Simulation summary

Crystal; Symmetry; System; Theory; Remark; Result
Au2Ag3; C2/m, no. 12; -; HSE12s; doubtful: the k-mesh, or the interpolation on it, may be too coarse; average DOS within approximately ±0.4 eV of the Fermi level 0.215 states/eV per atom
Cr5P4; I4/m, no. 87; -; DFT (r2SCAN); -; average DOS within approximately ±0.4 eV of the Fermi level 0.534 states/eV per atom
Sr2AuCu3Sn4; P-4m2, no. 115; neutral strontium-site vacancy, supercell size: 30 atoms, reference: pure elements; optPBE-vdW; doubtful: it includes the strain energy of another functional's geometry; E_f 3.08 eV
Au2CuIn2Sn; P-4m2, no. 115; substitutional aluminum impurity at the indium site (4-fold site), 1-in-8 replacement; DFT (r2SCAN); -; average DOS within approximately ±0.4 eV of the Fermi level 0.353 states/eV per atom